Computed values

With ωB97M-V//ωB97X-D3(BJ), we obtain for the gas-phase dissociative electron attachment e⁻ + Fe(iPr-amd) → Fe⁻ + iPr-amd (iPr-amd: N,N'-diisopropylacetamidinato) (remark: not checked against measurements; a ground state's spin is unsure) a thermochemical threshold at 0 K of 2.52 eV.
Calculations on the surface reaction SiI2OCH3_ads → CH3O_ads + SiI2_ads on NbSi2(10-12), Si termination with r2SCAN+rVV10//rev-vdW-DF2 (remark: not checked against measurements; the surface itself rearranges) yield a reaction energy for separately adsorbed reactants and products of -0.42 eV.